CoPd₃Ge₂ (No. 38) by PBEsol → formation energy -0.14 eV atom⁻¹
SrPbZrTiO₆ (No. 216) by PET-OMat-S (machine-learned potential) → lowest zone-centre optic mode frequency (negative when imaginary) -132.1 1/cm